DFT results

Crystal & Space group & System & Method & Computed bandgap energy [eV] \\
\hline
BiSbSeTe$_2$ & - & ultrathin sheet & rVV10 & 0.7 \\
N$_2$NbTi & #166 & - & WC & 0.0 \\